First-principles data

Q: What does DFT (PBEsol) give for a fluorine dopant on an oxygen site (next to 1 Si and 2 Sn) in ordered Sn$_{0.75}$Si$_{0.25}$O$_2$ in Cmmm, no. 65 (1 in 16)?
A: The lattice constant a is 6.704 Å, the lattice constant b is 6.539 Å, the lattice constant c is 6.222 Å, the mean distance from the doped site to its 3 nearest neighbours is 2.163 Å and the change in volume per atom is 3.299 %.

Task: estimate the DFT (PBEsol) result for a (111) film of Au (about 12 Å thick).
Answer: lattice constant a 2.902 Å, mean distance to the nearest neighbour 2.886 Å and height between the outermost atoms 9.408 Å

Task: estimate the DFT (PBEsol) result for a boron dopant on a nitrogen site (site 4 of 4) in ordered W$_{0.125}$Mo$_{0.875}$N in P-6m2, no. 187 (3.12% B).
Answer: lattice constant a 2.838 Å, lattice constant c 22.65 Å, mean distance from the doped site to its 6 nearest neighbours 2.177 Å and change in volume per atom 0.347 %

Q: What does DFT (PBEsol) give for Ge3Si5 in Pmm2?
A: The lattice constant a is 3.911 Å, the lattice constant b is 3.915 Å and the lattice constant c is 11.03 Å.

Task: estimate the DFT-LDA result for ordered Sc$_{0.8}$In$_{0.2}$N in R-3m, no. 166.
Answer: lattice constant a 3.173 Å, lattice constant c 38.51 Å, density 5.411 g/cm³, mean distance to the nearest neighbour 2.226 Å and mean distance from In to its 6 nearest neighbours 2.283 Å

Q: What does DFT (PBE) give for a phosphorus dopant on a boron site (site 3 of 4) in Fe$_3$CoB$_4$ in Pm, no. 6 (6.25% P)?
A: The lattice constant a is 3.983 Å, the lattice constant b is 3.009 Å, the lattice constant c is 5.402 Å, the mean distance from the doped site to its 2 nearest neighbours is 1.982 Å and the change in volume per atom is 2.253 %.

Q: What does DFT (PBE) give for ordered AlP$_{0.25}$As$_{0.75}$ in Cm, no. 8?
A: The lattice constant a is 13.30 Å, the lattice constant b is 4.014 Å, the lattice constant c is 6.947 Å, the density is 3.306 g/cm³, the mean distance to the nearest neighbour is 2.434 Å and the β of the conventional cell is 100.1 °.

Q: What does r2SCAN meta-GGA give for a fluorine dopant on an oxygen site (next to 1 Sc and 2 Ta) in scandium tantalate in I-4m2, no. 119 (5% F)?
A: The lattice constant a is 3.961 Å, the lattice constant c is 10.22 Å, the mean distance from the doped site to its 3 nearest neighbours is 2.239 Å and the change in volume per atom is 0.828 %.